DFT results

Crystal & Case & Method & Remark & Result \\
\hline
Si3N4 on Si(001) & Si atom (bonded to 1 H at 1.56 Å and 3 Si at 2.30 to 2.37 Å; bonded to the added H; 2.7 Å into the Si from the interface) at interstitial H (charge +1; 2.2 Å into the Si from the interface) in a stack & HSE06 ΔSCF & atoms' shifts narrowly missed their lab check; one small model of the interface; the frozen core made Si's shifts 12% too large in test molecules & ΔE$_B$(Si 2p) referenced to the mean E$_B$ inside the Si without the defect 0.72 eV \\
4H-SiC/SiO$_2$ heterostructure formed on the polar faces & Si atom (bonded to 3 O at 1.61 to 1.66 Å and 1 Si at 2.41 Å; 1.3 Å from the defect's centre; 3.6 Å into the amorphous SiO2 from the interface at the Si face (0001) of 4H-SiC) at an O vacancy (charge +2; 2.7 Å into the amorphous SiO2 from the interface at the Si face (0001) of 4H-SiC) in a stack & PBEsol ΔSCF on HSE06 geometries & atoms' shifts narrowly missed their lab check; one small model of the interface; the frozen core made Si's shifts 12% too large in test molecules; includes this model's interface dipole; not converged with the cell's size & Si 2p core-level shift relative to the mean binding energy inside defect-free 4H-SiC 1.76 eV; Si 2p initial-state shift with respect to the average binding energy in the interior of the 4H-SiC without the defect 0.67 eV \\
monoclinic HfO$_2$(001)/amorphous SiO$_2$ stack & Si atom (bonded to 3 O at 1.69 to 1.75 Å and 1 Hf at 2.69 Å; 1.4 Å from the defect's centre; 0.6 Å into the amorphous SiO2 from the interface) at an O vacancy (charge -1; spin moment 1 μB; 0.6 Å into the amorphous SiO2 from the interface) in a stack & r2SCAN ΔSCF on HSE06 geometries & atoms' shifts narrowly missed their lab check; one small model of the interface; the mean of any spin-split line; the frozen core made Si's shifts 12% too large in test molecules & E$_B$(Si 2p, with defect) − E$_B$(Si 2p, same atom without defect) -1.75 eV \\
SiO$_2$ on the (110) surface of Si$_{0.75}$Ge$_{0.25}$ constrained in plane to the silicon lattice & Si atom (bonded to 4 O at 1.57 to 1.74 Å; 2.3 Å from the defect's centre; 2.3 Å into the amorphous SiO2 from the interface) at interstitial H (charge +1; 1.2 Å into the amorphous SiO2 from the interface) in a stack & HSE06 ΔSCF & atoms' shifts narrowly missed their lab check; one small model of the interface; the frozen core made Si's shifts 12% too large in test molecules; includes this model's interface dipole & ΔE$_B$(Si 2p) with respect to the mean E$_B$ inside the Si$_{0.75}$Ge$_{0.25}$ without the defect 4.84 eV \\
HfO$_2$ with an interfacial layer of SiO$_2$ on Si$_{0.75}$Ge$_{0.25}$(001) strained to match silicon & Si atom (bonded to 1 H at 1.48 Å, 2 Si at 2.33 Å and 1 Ge at 2.38 Å; bonded to the added H; 1.6 Å into the Si0.75Ge0.25 from the Si0.75Ge0.25/SiO2 interface at the channel's upper face) at a Si vacancy with added 3 H (charge +1; 2.9 Å into the Si0.75Ge0.25 from the Si0.75Ge0.25/SiO2 interface at the channel's upper face) in a stack & PBEsol ΔSCF on HSE06 geometries & atoms' shifts narrowly missed their lab check; one small model of the interface; the alloy is an ordered stand-in; the frozen core made Si's shifts 12% too large in test molecules & ΔE$_B$(Si 2p) with respect to the mean E$_B$ inside the Si$_{0.75}$Ge$_{0.25}$ without the defect -0.09 eV; initial-state term of the Si 2p XPS chemical shift, measured from the mean peak position within the Si$_{0.75}$Ge$_{0.25}$ layer of the defect-free model -0.22 eV; ΔE$_B$(Si 2p), final-state component, referred to the average line inside the Si$_{0.75}$Ge$_{0.25}$ in the defect-free structure 0.13 eV \\
nitrided SiO$_2$/Si(001) & Si atom (bonded to 1 O at 1.67 Å, 1 N at 1.71 Å and 2 Si at 2.34 Å; bonded to the added N; 1.2 Å into the Si from the interface) at a regular Si-Si bond with added NH (charge 0; 0.8 Å into the Si from the interface) in a stack & HSE06 ΔSCF & atoms' shifts narrowly missed their lab check; one small model of the interface; the frozen core made Si's shifts 12% too large in test molecules & ΔE$_B$(Si 2p) referenced to the mean E$_B$ inside the Si without the defect 1.41 eV \\
Al$_2$O$_3$ on SiO$_2$ (both amorphous) & Si atom (bonded to 1 H at 1.46 Å and 3 O at 1.59 to 1.69 Å; bonded to the added H; 0.1 Å into the amorphous Al2O3 from the interface) at an O vacancy with added 2 H (charge +2; 0.4 Å into the amorphous Al2O3 from the interface) in a stack & HSE06 ΔSCF & atoms' shifts narrowly missed their lab check; one small model of the interface; includes a wider rearrangement of the stack; the frozen core made Si's shifts 12% too large in test molecules & E$_B$(Si 2p, with defect) − E$_B$(Si 2p, same atom without defect) 1.19 eV \\